Calculated properties

crystal	case	functional	remark	result
amorphous SiO2 with a methylated surface, used as a model of SiOCH, having 2.8 Si-CH3 and 1.4 OH per square nanometer	reaction [C7H5O2]* + Ru(tmm)(CO)3 → [C7H5O2]Ru(tmm)(CO)2* + CO (Ru(tmm)(CO)3 = tricarbonyl(trimethylenemethane)ruthenium) at a full inhibitor layer of benzoic acid (bound by PhCOOH + OH* → C7H5O2* + H2O; 0.7 per nm²), 1.45 nm² cell	r2SCAN+rVV10	an unconfirmed saddle; one patch of a glass that a learned potential made; the slab may have a lower form	Bader charge of the reacting O atom at the transition state -1.23 e; Bader charge of the reacting Ru atom at the transition state 0.89 e; Bader charge of the reacting C atom at the transition state 1.17 e
hydroxylated monoclinic HfO2(-111), with 2.3 terminal OH and 2.3 bridging OH per nm²	reaction O-H* + (O)2Hf(NEtMe)2* → (O)3Hf(NEtMe)* + HNEtMe (later ligand exchange; following O-H* + Hf(NEtMe)4 → O-Hf(NEtMe)3* + HNEtMe and then O-H* + O-Hf(NEtMe)3* → (O)2Hf(NEtMe)2* + HNEtMe; the grafted Hf is bonded to three O of the surface), 1.31 nm² cell	r2SCAN+rVV10	-	Bader charge of the reacting O atom at the transition state -1.31 e; Bader charge of the reacting H atom at the transition state 0.55 e; Bader charge of the reacting Hf atom at the transition state 2.56 e; Bader charge of the reacting N atom at the transition state -1.26 e
amorphous Al2O3 with 7.2 OH per nm²	reaction O-H* + MoCl5 → O-MoCl4* + HCl at a full inhibitor layer of methanethiol (bound by MeSH + OH* → CH3S* + H2O; 4.5 per nm²), less one molecule per cell,, 1.11 nm² cell	r2SCAN+rVV10	an unconfirmed saddle; one patch of a glass that a learned potential made; the slab has a lower form	Bader charge of the reacting O atom at the transition state -1.24 e; Bader charge of the reacting H atom at the transition state 0.51 e; Bader charge of the reacting Mo atom at the transition state 2.10 e; Bader charge of the reacting Cl atom at the transition state -0.53 e